DFT results

| compound | system | functional | remark | result |
|---|---|---|---|---|
| amorphous InGaZnO$_{4}$ cooled from the melt at 3 K/ps | O atom (neighbours Ga at 1.83 Å (which has 5 O), In at 2.11 Å (5 O), In at 2.20 Å (6 O)), sample 1, generated by quenching, no defect introduced, smeared by 1 eV, energy axis anchored to the peak position measured for ZnO | r²SCAN with half a core hole | such values missed their lab check; a learned potential made the glass | O K-edge XANES onset energy at σ = 0.25 Mb 531.76 eV; center of gravity of the O K-edge absorption from 528 to 548 eV 538.52 eV; 1st peak energy in O K-XANES (of 2 peaks) 533.7 eV; O K-edge photoabsorption peak location (no. 2 of 2) 538.9 eV |
| amorphous Ga2O3 | O atom (neighbours Ga at 1.91 Å (which has 5 O), Ga at 1.94 Å (5 O), Ga at 1.96 Å (5 O)), defect-free, quenched sample 4, 1 eV broadening, energy scale calibrated to ZnO's measured peak | r²SCAN with half a core hole | such values missed their lab check; a learned potential made the glass | O K-edge XANES onset energy at σ = 0.25 Mb 532.39 eV; center of gravity of the O K-edge absorption from 528 to 548 eV 539.37 eV; 1st peak energy in O K-XANES (of 3 peaks) 534.4 eV; O K-edge photoabsorption peak location (no. 2 of 3) 539.6 eV; O K-edge XANES peak position (peak 3 of 3) 542.4 eV |